Computed values

compound & space group & method & bulk modulus under hydrostatic pressure [GPa] \\
\hline
ordered Cs$_{0.25}$Na$_{1.75}$S$_{5}$ & P2$_{1}$/c & r²SCAN, under hydrostatic pressure & 17 \\
rock-salt lead(II) sulfide & - & r²SCAN+rVV10, under hydrostatic pressure & 61 \\
Fe9Co4 & I4/m & r²SCAN, under hydrostatic pressure & 193 \\
phenacite-type germanium nitride & - & r²SCAN, under hydrostatic pressure & 199 \\